First-principles data

| formula | symmetry | system | theory | magnetic moment per atom [μB/atom] | lab value |
|---|---|---|---|---|---|
| Fe3Rh3AsP2 | Pm, No. 6 | cell parameters taken from Fe3Co3AsP2 | PBE | 0.65 | - |
| Y2NiAlO6 | R-3, No. 148 | biaxial ε∥ = +1%, (0001) plane | PBEsol | 0.10 | - |
| GdNaInHg | P4/nmm | - | PW91 | 1.78 | - |
| Eu5Ni6Pb4Sn14 | F-43m, No. 216 | - | PBE+U | 1.23 | - |
| CaCeFe2O6 | R32, No. 155 | at p = 8 GPa | PBE | 0.47 | - |
| CaNiMn3O8 | R-3m | - | PBE+U | 0.85 | - |
| FeCoPt | Imm2 | -1% uniaxial strain along [010] | PBEsol | 1.58 | - |
| FeB | Pnma, No. 62 | - | PBE | 0.56 | saturation moment per atom 0.56 μB (FeB type, bulk magnetic measurements) |
| Fe2Co3O5 | C2/m, No. 12 | - | r²SCAN | 1.70 | - |
| HgMnS2 | Cm, No. 8 | biaxial ε∥ = -1.6%, (001) plane | PBE | 0.00 | - |
| RuMn | Pm-3m, No. 221 | - | WC | 1.52 | - |
| CsLuMn2O6 | P-6m2, No. 187 | at p = 6 GPa | PBEsol | 0.51 | - |